First-principles data

| Crystal | Space group | System | Functional | Remark | Result | lab value |
|---|---|---|---|---|---|---|
| HfSiC2 | P3m1 | - | PW91 | - | directionally averaged hole effective mass (harmonic mean) 0.883 m_e | - |
| Li2SrGeS4 | I-42m | biaxially strained by +1.6% in the (001) plane, cell otherwise fixed | GLLB-SC | - | directionally averaged hole effective mass (harmonic mean) 0.841 m_e | - |
| Cd4Se2STe | Pmm2 | ε = +3% along [100], all other strain components zero | r2SCAN+D3(BJ) | - | directionally averaged hole effective mass (harmonic mean) 0.256 m_e | - |
| SnC (tin carbide) | P63mc | - | DFT-PBEsol | - | directionally averaged hole effective mass (harmonic mean) 0.203 m_e | - |
| Li8S3O | Pm-3m | biaxially strained by +2.25% in the (001) plane, cell otherwise fixed | DFT (r2SCAN) | - | directionally averaged hole effective mass (harmonic mean) 0.833 m_e | - |
| PbGeSi2O8 | P3m1 | - | r2SCAN+rVV10 | - | directionally averaged hole effective mass (harmonic mean) 2.304 m_e | - |
| LiICl2 | R-3m | - | DFT (LDA) | - | directionally averaged hole effective mass (harmonic mean) 1.174 m_e | - |
| Pb3Zr2O7 (lead zirconium oxide) | I4/mmm | - | WC | - | directionally averaged hole effective mass (harmonic mean) 0.558 m_e | - |
| LiAsO3 | R-3c | - | mBJ | doubtful | directionally averaged hole effective mass (harmonic mean) 2.198 m_e | - |
| SnCSi2O8 | C2 | - | DFT-PBEsol | doubtful | directionally averaged hole effective mass (harmonic mean) 3.396 m_e | - |
| ordered In0.5Ga0.5Te | - | two-dimensional (2D) nanosheet | DFT-PBEsol | doubtful | directionally averaged hole effective mass (harmonic mean) 0.236 m_e | - |
| ordered W0.25Mo0.75S2 | P-6m2 | - | DFT-PBE | - | directionally averaged hole effective mass (harmonic mean) 0.790 m_e | - |
| 2H-WSSe | - | - | GFN1-xTB (tight binding) | - | directionally averaged hole effective mass (harmonic mean) 0.697 m_e | - |
| wurtzite GaP | P63mc | +1.6% isotropic strain within the (10-10) plane | DFT-PBE | - | directionally averaged hole effective mass (harmonic mean) 0.223 m_e; energy difference ΔE with respect to the unstrained lattice 5.261 meV atom⁻¹; mean in-plane normal stress in the tension-positive convention 2.622 GPa | unstrained GaP (sphalerite, F-43m): hole mass = 0.67 m_e |
| ordered Ga0.5Al0.5N | Pmn21 | +1.5% isotropic strain within the (100) plane | PW91 | - | directionally averaged hole effective mass (harmonic mean) 0.584 m_e | - |
| Ba2ZrPbO6 (barium zirconium lead oxide) | P4/mmm | - | DFT-PBEsol | doubtful | directionally averaged hole effective mass (harmonic mean) 0.842 m_e | - |
| GeC | P63/mmc | - | rev-vdW-DF2 | doubtful | directionally averaged hole effective mass (harmonic mean) 0.475 m_e | - |
| NaAsSe2 | R-3m | - | DFT-PBE | doubtful | directionally averaged hole effective mass (harmonic mean) 0.909 m_e | - |
| ordered MoS0.5Se1.5 | P-3m1 | +1.5% isotropic strain within the (0001) plane | rVV10 | - | directionally averaged hole effective mass (harmonic mean) 0.853 m_e; energy difference ΔE with respect to the unstrained lattice 5.606 meV atom⁻¹; mean in-plane normal stress in the tension-positive convention 2.980 GPa | - |
| ZrGeO4 | Cmmm | - | rSCAN | - | directionally averaged hole effective mass (harmonic mean) 1.711 m_e | - |
| CaSrTi2O6 (calcium strontium titanium oxide) | Amm2 | - | DFT (LDA) | - | directionally averaged hole effective mass (harmonic mean) 1.171 m_e | - |
| La2YAlO6 (lanthanum yttrium aluminum oxide) | P4/mmm | - | DFT-PBE | doubtful | directionally averaged hole effective mass (harmonic mean) 0.689 m_e | - |
| LaBiAl2O6 | R32 | +1.12% shear strain between [1-100] and [0001] | WC | doubtful: the cells may differ in a second way, such as a distortion that only some of them made, so their differences needn't come from the stated change | directionally averaged hole effective mass (harmonic mean) 1.311 m_e; energy difference ΔE with respect to the unstrained lattice 0.198 meV atom⁻¹; shearing stress 0.894 GPa | - |
| CaSnCl4 (calcium tin chloride) | P4/nmm | - | GLLB-SC | - | directionally averaged hole effective mass (harmonic mean) 3.202 m_e | - |
| anhydrite (CaSO4) | Cmcm | -1.6% uniaxial strain along [100] | DFT-PBEsol | - | directionally averaged hole effective mass (harmonic mean) 3.251 m_e; energy difference ΔE with respect to the unstrained lattice 1.561 meV atom⁻¹; uniaxial tensile stress (negative in compression) -2.103 GPa | - |
| Sc2TaNbO8 (scandium tantalum niobium oxide) | P2 | ε = +2.4% along [100], all other strain components zero | DFT (LDA) | doubtful | directionally averaged hole effective mass (harmonic mean) 2.646 m_e | - |
| monoclinic HfO2 | - | -1.5% isotropic strain within the (001) plane | vdW-DF-cx | doubtful | directionally averaged hole effective mass (harmonic mean) 2.886 m_e | - |
| Mg2GeSiO6 | R3 | -2.4% biaxial strain in the (0001) plane | r2SCAN+D3(BJ) | - | directionally averaged hole effective mass (harmonic mean) 1.686 m_e | - |
| Zn2ScAl3O8 (zinc scandium aluminum oxide) | R-3m | - | DFT-PBEsol | - | directionally averaged hole effective mass (harmonic mean) 1.311 m_e | - |
| ZrHf2O6 (zirconium hafnium oxide) | C222 | - | DFT-PBEsol | doubtful | directionally averaged hole effective mass (harmonic mean) 2.051 m_e | - |
| Pb2GaNbO6 (lead gallium niobium oxide) | P4/mmm | - | DFT-PBE | - | directionally averaged hole effective mass (harmonic mean) 0.473 m_e | - |
| Ga6AlP3As4 | R3m | -1.5% strain applied along the [11-20] axis | DFT-PBEsol | - | directionally averaged hole effective mass (harmonic mean) 0.165 m_e; energy difference ΔE with respect to the unstrained lattice 1.992 meV atom⁻¹; uniaxial tensile stress (negative in compression) -1.893 GPa | - |